Simulation summary

Ca2Ti3PbO10 [P-1]; LDA+U (remark: doubtful: it includes the strain energy of another functional's geometry); ΔH_mix relative to CaTi2O5 (P-1) and CaPb2O5 (P-1): 32.06 meV per atom